Compound, Space group, Functional, Result
Rb₃NaPu₂Se₆, C2/m, r²SCAN+rVV10 shifted to the HSE06 gap, theoretical absorption onset energy minus bandgap 0.07 eV; direct optical absorption onset E_onset at 10 μm⁻¹ 2.11 eV; direct-transition absorption coefficient α(589 nm) 9.4 per μm; maximum theoretical PV efficiency for a 0.5-micrometer-thick absorber (direct absorption only) 29.4 %
La2Cu4ZnAl3, P-4m2, r2SCAN, formation energy -0.35 eV per atom
Pd₁₂Au₃Sn, P4/mmm, r2SCAN, DOS at the Fermi level (SOC included) 0.94 per eV per atom
Y4Bi2AsTe, P2/m, r²SCAN+rVV10, "arsenic 4s band centre (filled states only, Fermi level at zero) -11.19 eV; As 4p electron count per atom (filled states) 4.0; arsenic 4p band centre (filled states only, Fermi level at zero) -3.16 eV; Te 5s electron count per atom (filled states) 1.6; tellurium 5s band centre (filled states only, Fermi level at zero) -12.79 eV; Te 5p electron count per atom (filled states) 4.5"
Li4PdSbO6, C2, HSE06, highest Pd on-site moment magnitude within atom-centered spheres 0.57 Bohr magnetons; highest O on-site moment magnitude within atom-centered spheres 0.10 Bohr magnetons
orthorhombic SrGe₂, -, r²SCAN shifted to the HSE06 gap, refractive index n (λ → ∞) 3.86; clamped-ion dielectric permittivity ε(∞) 14.9; n(589 nm) 4.76; birefringence Δn at long wavelengths 0.099; birefringence at 589 nm 0.471; direct optical absorption onset E_onset at 1 μm⁻¹ 1.13 eV
AgAlSiO₄, I4̄, r2SCAN, conduction-band density-of-states effective mass 0.47 m_0; effective density of states at the conduction band edge at room temperature 8e+18 cm^-3; gap to the next-higher conduction band 4.60 eV; effective mass of a hole (m*h) 6.2 m_0; valence-band density-of-states effective mass 17 m_0; effective DOS Nv (T = 300 K) 1.8e+21 cm^-3
Mg₂TeS, R3m, r²SCAN+rVV10, modulus of rigidity (G) 16.3 GPa; modulus of elasticity 43.8 GPa; ν 0.34; ρ_calc 3.14 g/cc; bulk modulus (K) 46.5 GPa; universal anisotropy index A^U 1.3
CaIn₄, Imma, r2SCAN, atomic volume 26.0 A^3/atom
KPbCoBr₅, C2/c, r²SCAN+U+rVV10, VB1–VB2 splitting in the spin channel of the VBM 0.14 eV
Ti₃Co₄Sn, P4/mmm, r2SCAN, real relative permittivity (n² − k²) at 633 nm 22; imaginary part of the dielectric function at 633 nm 26
BaCaAu₄In₂, R3̄m, r2SCAN, imaginary part of the dielectric constant due to interband transitions at 0.5 eV 69; imaginary part of the dielectric constant due to interband transitions at 0.75 eV 34; imaginary part of the dielectric constant due to interband transitions at 1 eV 22; imaginary part of the dielectric constant due to interband transitions at 1.25 eV 16; imaginary part of the dielectric constant due to interband transitions at 1.5 eV 17; imaginary part of the dielectric constant due to interband transitions at 2 eV 8.2